First-principles data

formula & symmetry & method & result \\
\hline
RbY$_{3}$F$_{10}$ (rubidium yttrium fluoride) & P6$_{3}$mc & DFT (r2SCAN) & minimum yttrium–fluorine bond distance d$_{min}$ 2.20 Å; minimum rubidium–fluorine bond distance d$_{min}$ 2.80 Å \\
Ni5Si3 & Cmmm & DFT (r2SCAN) & minimum nickel–silicon bond distance d$_{min}$ 2.24 Å; nearest-neighbour Ni–Ni distance 2.42 Å \\
Cs$_{2}$Ba(SeO$_{3}$)$_{2}$ & R$\bar{3}$m & DFT (r2SCAN) & minimum selenium–oxygen bond distance d$_{min}$ 1.70 Å; minimum barium–oxygen bond distance d$_{min}$ 2.69 Å; minimum cesium–oxygen bond distance d$_{min}$ 3.25 Å \\
intermetallic Ti$_{2}$Pd$_{3}$Au$_{4}$ & C2/m & DFT (r2SCAN) & minimum titanium–palladium bond distance d$_{min}$ 2.67 Å; minimum palladium–gold bond distance d$_{min}$ 2.76 Å; nearest-neighbour Au–Au distance 2.77 Å \\
intermetallic CaRhAg & Imma & DFT (r2SCAN) & nearest-neighbour Rh–Rh distance 2.73 Å; nearest-neighbour Ag–Ag distance 2.74 Å; minimum calcium–rhodium bond distance d$_{min}$ 3.16 Å \\
FrZnBP$_{2}$O$_{8}$ & P$\bar{1}$ & DFT (r2SCAN) & minimum boron–oxygen bond distance d$_{min}$ 1.46 Å; minimum phosphorus–oxygen bond distance d$_{min}$ 1.51 Å; minimum zinc–oxygen bond distance d$_{min}$ 1.92 Å; minimum francium–oxygen bond distance d$_{min}$ 3.22 Å \\
Tl$_{2}$ReF$_{7}$ (thallium rhenium fluoride) & C2/c & DFT (r2SCAN) & minimum rhenium–fluorine bond distance d$_{min}$ 1.93 Å; minimum thallium–fluorine bond distance d$_{min}$ 2.71 Å \\
Y2Pt6CuB & R-3m & DFT (r2SCAN) & minimum platinum–boron bond distance d$_{min}$ 2.10 Å; minimum platinum–copper bond distance d$_{min}$ 2.52 Å; minimum yttrium–platinum bond distance d$_{min}$ 3.00 Å \\